amorphous In-Ga-Zn-O (In:Ga:Zn = 1:3:6), O atom (bonded to 1 Ga and 2 Zn; to 1 Ga and 3 Zn without the defect; 2.86 Å from the defect) at an O vacancy with one H 4.0 Å away (charge -1; as H on metal; the missing O was bonded to 2 Ga and 2 Zn; the metals nearest to the vacant site are Ga at 1.3 Å, Zn at 1.8 Å, Zn at 2.0 Å, Zn at 3.1 Å and Ga at 3.6 Å) by DFT (r2SCAN) (remark: not checked against measurements; a learned potential made the glass; metals trap two of the electrons, and in HSE06 such forms are almost never as stable as charge +1; includes a lasting rearrangement of the glass; without the cell's charged background, about 0.2 eV higher per unit of positive charge; with the core hole its sign may differ) => initial-state O 1s binding-energy shift (relative to its element's mean in the defect-free film) -0.83 eV, initial-state O 1s binding-energy shift (relative to the same atom without the defect) -0.34 eV
bare Al(111), surface Al atom (bonded to 4 Al, and to 2 N of the adsorbate; 0.5 Å above the adsorbate-free surface's top heavy atom) beside the adsorbed product of the step N2H4 → NH2* + NH2* (N2H4 dissociates at its N-N bond), coverage 0.91 per nm² by r2SCAN ΔSCF on r2SCAN+rVV10 geometries (remark: its lab check passed, but had no case like this; the product may have lower forms) => core-level Al 2p3/2 binding energy (from the Fermi level, calibrated to one measured line) 73.51 eV, core-level Al 2p3/2 binding-energy shift (relative to the substrate's own line) 0.86 eV, initial-state part of the Al 2p3/2 shift (relative to the substrate's own line) 0.73 eV, final-state (screening) part of the Al 2p3/2 shift (relative to the substrate's own line) 0.13 eV
4-layer stack of GaS in AbbA CaaC AccA CbbC stacking, stacking notation starts at the bottom, capitals mark anions by rev-vdW-DF2 with spin-orbit coupling (remark: not checked against measurements) => share of the conduction band minimum on layer 1 from the bottom 19 %, share of the conduction band minimum on layer 2 from the bottom 31 %, share of the conduction band minimum on layer 3 from the bottom 31 %, share of the conduction band minimum on layer 4 from the bottom 19 %
bare (0001)-oriented Ru, band of the N-C stretch of CH2 bonded to N and Ru (mixed with the N-C stretch of CH3 bonded to N; one mode per cell) at the reacting site after the step NMe2* → MeN=CH2* + H* (earlier: NMe2 is adsorbed alone), simulation cell of 1.0 nm² by DFT-PBEsol (remark: not checked against measurements; the product may have lower forms) => infrared intensity (per cell, field normal to the surface) 0.9 km/mol
silicon dangling bond back-bonded to three silicon atoms near the interface of HfO2 with Si(001), 0.7 Å into the Si from interface 2, the lower (001) face of Si against HfO2, total charge -1, reaction: Si-H + H in a bond of the channel → bare Si + H2 by DFT (r2SCAN) (remark: one path at one site in one model; only one step of a longer route, starting from an intermediate; the products have a lower arrangement; the same calculation in HSE06 missed its lab check) => energy of the final state relative to the neutral dangling bond alone, H2 in the gas and an electron at the conduction edge of Si -0.58 eV
low quartz (SiO2), lithium–tin complex (Li_{i}–Sn_{Si}), charge 0, spin 1/2, about C1 symmetry, nucleus: O with 1 Si at 1.59 Å and 1 Sn at 1.97 Å, 1.97 Å from the atom with the most spin by r2SCAN on HSE06 geometries => quadrupole coupling eQVzz/h of ¹⁷O -4.18 MHz, net spin on the atom (in its Voronoi cell) 0.139 electrons
H on hfac-precovered Ir(111) (1.9 hfac nm⁻²), 1.61 nm² cell, hfac: hexafluoroacetylacetonate by RPBE//rev-vdW-DF2 (remark: the same calculation in rev-vdW-DF2 missed its lab check on clean surfaces; the clean surface's cell may differ in width) => change in adsorption energy from the clean surface (positive if weaker) 0.07 eV
bare (110)-oriented W, band of the rock of CH3 bonded to N (the highest in wavenumber of 3 such; one mode per cell) at the reacting site after the step SiMe3(NMe2) → SiMe3* + NMe2*, simulation cell of 1.1 nm² by r2SCAN+rVV10 (remark: not checked against measurements; the product may have lower forms) => infrared intensity (per cell, field normal to the surface) 4.1 km/mol
a-InGaZnO4 terminated by OH at an areal density of 6.9 nm⁻², band of the antisymmetric C-H stretch of CH3 bonded to Si (the lower in wavenumber of 2 such; one mode per cell) at the reacting site after the step O-H* + O-SiMe2(NMe2)* → (O)2SiMe2* + HNMe2 (earlier: SiMe2(NMe2)2 binds at O-H and loses NMe2 as HNMe2), simulation cell of 1.2 nm² by rev-vdW-DF2 (remark: not checked against measurements; one small patch, and a learned potential made the glass; the product may have lower forms) => infrared intensity (per cell, field normal to the surface) 3.2 km/mol
the reaction Ti(CH3)Cl3* → TiCl3* + CH3* on Al-terminated Al3Ti(110) precovered with 17.9 Ti per nm², 1.4 nm² cell by RPBE//rev-vdW-DF2 (remark: the saddle has no imaginary mode on a rigid slab; the surface itself rearranges) => energy of the transition state relative to the gas-phase reactant -4.44 eV
Si (Fd-3m), interstitial Zr at the perfect 60° dislocation, Burgers vector 1/2⟨110⟩, line along ⟨110⟩, glide plane (111), core structure: glide set, with a 5/7 ring and its core atoms paired along the line, one defect per 15.4 Å of line by DFT (r2SCAN) => distance from Zr to its nearest atom (at the core, charge +1) 2.62 Å, Löwdin charge of Zr (at the core, charge +1) 0.54 e, Hirshfeld moment of Zr (at the core, charge +1) 0.28 μB, distance of its best site from the core's centre (charge +1) 2.2 Å, excess Voronoi volume of its best site in the clean core (charge +1) 6.7 %
amorphous Ga-Zn mixed oxide with a molar Ga-to-Zn ratio of 5:1, metal with a share of the trapped electrons at interstitial H (charge -1; with two electrons trapped on metals) by HSE06 on r2SCAN geometries (remark: such values missed their lab check; a learned potential made the glass; some sites may ionize in a larger cell; some sites aren't minima in HSE06; most sites include a lasting rearrangement of the glass) => size of the quadrupole coupling C_Q of ⁷¹Ga (mean over 57 sites where that is Ga) 28.3 MHz, size of the quadrupole coupling C_Q of ⁷¹Ga (lowest of 57 sites where that is Ga) 16.0 MHz, size of the quadrupole coupling C_Q of ⁷¹Ga (highest of 57 sites where that is Ga) 43.2 MHz, scatter (1σ) of the size of the quadrupole coupling C_Q of ⁷¹Ga (over 57 sites where that is Ga) 5.9 MHz, size of the quadrupole coupling C_Q of ⁷¹Ga (mean over the 49 sites where it's bonded to 3 O) 28.2 MHz, size of the quadrupole coupling C_Q of ⁷¹Ga (mean over the 8 sites where it's bonded to 4 O) 28.8 MHz
lone Ru adatom at a step of Nb(110) whose edge runs along a close-packed row by RPBE (remark: the same calculation in r2SCAN+rVV10 missed its lab check on metal adatoms; the adatom is metastable, as it's lower once it enters or rearranges the surface; the slab's magnetism may be an artefact) => adsorption energy at the step's foot, from the free atom (negative if bound) -6.335 eV
reaction Rh(EtCp)(CO)2* → Rh(EtCp)(CO)* + CO* on Rh(111) precovered with 1.3 (EtCp) per nm², A = 1.57 nm² by optB88-vdW//rev-vdW-DF2 (remark: the same calculation in rev-vdW-DF2 missed its lab check on clean surfaces' barriers) => activation barrier from the adsorbed reactant 0.07 eV, energy of the transition state relative to the gas-phase reactant -3.50 eV
reaction Ni(CH2CHCH2)(Cp)* → Ni(CH2CHCH2)* + (Cp)* on Al-terminated NiAl(100) by rev-vdW-DF2 (remark: this method missed its lab check) => activation barrier from the adsorbed reactant 0.18 eV, energy of the transition state relative to the gas-phase reactant -3.51 eV
amorphous In-Ga-Zn-O (In:Ga:Zn = 2:1:3), Zn atom (bonded to 3 O; 3.68 Å from the defect) at an O vacancy holding one H (charge -1; as H on metal; the missing O was bonded to 3 In and 1 Zn; nearest metals In at 2.0 Å, In at 2.1 Å, Zn at 2.4 Å, Zn at 3.2 Å and Zn at 3.2 Å) by DFT (r2SCAN) (remark: not checked against measurements; a learned potential made the glass; it may ionize in a larger cell; metals trap two of the electrons, and in HSE06 such forms are almost never as stable as charge +1; includes a lasting rearrangement of the glass; without the cell's charged background, about 0.2 eV higher per unit of positive charge; with the core hole its sign may differ) => initial-state Zn 1s binding-energy shift (relative to its element's mean in the defect-free film) 0.23 eV, initial-state Zn 1s binding-energy shift (relative to the same atom without the defect) -0.77 eV
3-atom Mg cluster on hydroxylated α-Al2O3(0001), with 15.3 bridging OH per nm², lowest-lying isomer found, unreacted with the support by r2SCAN+rVV10 (remark: this method missed its lab check; may include a change of the surface itself) => binding energy per atom against isolated adatoms (positive if bound) 0.27 eV, energy to detach one atom as an isolated adatom 0.87 eV, energy per atom relative to the bulk metal 1.02 eV, binding energy per atom against free atoms (positive if bound) 0.80 eV
amorphous GeS2, reaction S-S + NH3 → S-NH2 + H-S of one molecule with one S-S bond, mean over 3 typical bonds by rev-vdW-DF2 on r2SCAN+rVV10 geometries (remark: barely checked against measurements; a learned potential made the glass; probably about 0.2 eV too low, to judge by coupled cluster on molecules; many such bonds gave no path; at some sites it includes a lasting rearrangement of the glass) => transition-state energy (relative to the free gas and the empty glass) 1.67 eV
H-terminated Ge(001)-(2×1) except at the reaction site, reaction GaCl3(g) → GaCl2* + Cl* (dissociative adsorption; GaCl2 goes to the Sn atom and Cl to the Ge atom) at the two atoms of one dimer (bare Ge and bare Sn), surface supercell of 2.56 nm² by RPBE//r2SCAN+rVV10 (remark: not checked against measurements) => adsorption energy before reaction (negative if bound) -1.00 eV, reaction energy (from the separated reactants to the product, at the best site found) -0.98 eV
HfO2 (Pca21), Si on Hf's site next to interstitial O, charge -1, spin 1/2, about C1 symmetry, nucleus: O with 1 Si at 1.76 Å, 1 O at 1.98 Å and 2 Hf at 2.13 to 2.26 Å, part of the defect and with the most spin by PBEsol on HSE06 geometries (remark: this charge is never the stable one; the electron may be partly the host's own; the sign means little, as η is near 1) => quadrupole coupling eQVzz/h of ¹⁷O -4.70 MHz
B1 MgO, titanium–aluminum complex (Ti_{Mg}–Al_{Mg}), charge 0, spin 3/2, about C2v symmetry, nucleus: Mg with 6 O at 2.09 to 2.33 Å, 2.95 Å from the atom with the most spin, mean of 2 alike by DD-PBE0 on HSE06 geometries => quadrupole coupling eQVzz/h of ²⁵Mg 6.07 MHz, net spin on the atom (in its Voronoi cell) 0.034 electrons
o-Hf0.5Zr0.5O2 (Pca2₁, polar) with 1.56% of O sites vacant and uncompensated, (111) film, +2% biaxial strain, one Hf16Zr16O63 SQS, lowest-barrier unconstrained switching path found, 32 f.u. by HSE06 on r2SCAN+rVV10 geometries (remark: the saddle is unconfirmed) => theoretical band gap (at the transition state) 2.41 eV
SiBr adsorbed on Sc/Si-terminated ScSi(010) (axes c < a < b) by optB88-vdW//rev-vdW-DF2 (remark: the same calculation in rev-vdW-DF2 missed its lab check; an adsorbate has partly split; some starts fell apart, so it may be short-lived) => formation energy (against SiH4(g), HBr(g) and H2(g)) -2.28 eV
Cu (Fm-3m), ordered alloy with W on 1 of 16 Cu sites, neutral Cu15W cell of symmetry Im-3m, in tension along [110], other stresses relaxed by DFT-PBEsol => true tensile stress (at 1% tensile strain) 1.34 GPa, true tensile stress (at 2.5% tensile strain) 3.00 GPa, true tensile stress (at 5% tensile strain) 4.61 GPa, true tensile stress (at 6.2% tensile strain) 4.88 GPa, true tensile stress (at 7% tensile strain) 4.98 GPa, true tensile stress (at 7.5% tensile strain) 4.91 GPa
gas-phase proton-transfer reaction Ta(CH3)Cl4 + HCl → TaCl5 + CH4 by ωB97M-V//ωB97X-D3(BJ) => Eckart tunneling factor at the highest transition state (100 °C) 1.2, Eckart tunneling factor at the highest transition state (200 °C) 1.1, Eckart tunneling factor at the highest transition state (300 °C) 1.1, Eckart tunneling factor at the highest transition state (400 °C) 1.1
HfSiO4 (I41/amd), germanium atom occupying a hafnium lattice site, total magnetic moment 1 μB for q = +1 and 0 μB for q = 0 by DFT (r2SCAN) (remark: one charge would lose its carrier to a band; such energies were too low in their lab check) => vertical emission energy if radiative (electron capture at charge +1) 5.38 eV, vertical photoionization energy (hole release from charge +1) 0.61 eV
cubic BN (F-43m) with Be on 6.25% of the B sites (5.3×10²¹ cm⁻³), periodic array of neutral dopants, at the undoped r2SCAN lattice, no spin-orbit coupling by HSE06 on r2SCAN geometries (remark: not checked against measurements; the Fermi level is uncertain) => Fermi level below the valence band edge 0.495 eV, Fermi level below the conduction band edge 6.131 eV
β-Si3N4(0001) with 6.0 OH and 6.0 NH per nm², etch step (*N)2(*NH)Si(OH) + HF(g) → (*N)2(*NH)SiF + H2O(g) (HF replacing OH), 1.50 nm² cell by HSE06-D3(BJ)//r2SCAN+rVV10 (remark: not checked against measurements; the surface is metastable, as it has a lower form) => adsorption energy before reaction (negative if bound) -0.52 eV, reaction energy (from the separated reactants to the separated products) -0.26 eV
Cu(CH3C(O)CHC(CH2)O)(acac) adsorbed on Al/Cu-terminated η2-CuAl(001) (axes b < c < a), acac: acetylacetonate by rev-vdW-DF2 (remark: this method missed its lab check) => formation energy (against Cu(s), CH4(g), H2O(g) and H2(g)) 6.91 eV
SiH(SiH3)(OH)-SiH3 + HF2⁻ + NH4⁺ (aqueous Si–Si cleavage, Si cluster model), with 3 extra water molecules treated explicitly, 1 mol L⁻¹ preassembled etchant, via an associative pathway by ωB97M-V/SMD//B3LYP-D4 (remark: this method missed its lab check) => Gibbs energy barrier at 25 °C (largest rise from the reactants or any minimum reached first) 76.1 kJ/mol, log10 of the Eyring rate per bond in s⁻¹ (25 °C, 1 mol/L of preassociated etchant) -0.5
arsenic-vacancy–hydrogen complex near the interface of Al2O3-capped cation-terminated In0.5Ga0.5As(001), distance into In0.5Ga0.5As from interface 1: 4.9 Å (upper cation-terminated (001) face of In0.5Ga0.5As, Al2O3 overlayer) by TASK (remark: one site in one model; a metastable level in HSE06; the same calculation in HSE06 missed its lab check) => transition level above valence band of In0.5Ga0.5As (+2/+1) 0.25 eV
capacitor stack at 0 V (film: wurtzite Al0.67Sc0.33N (0001), both electrodes: Ru (0001)), 8 cation planes thick, ordered alloy with zigzag chains of the rarer cation, hcp Ru strained to fit the film, abrupt single-domain model, with 2/3 N added for each outermost cation at its top interface by RPBE on r2SCAN+rVV10 geometries (remark: not checked against measurements; such voltages were far off in lab checks, mostly with the wrong sign) => built-in voltage (top electron barrier minus bottom, at zero displacement field) 0.69 V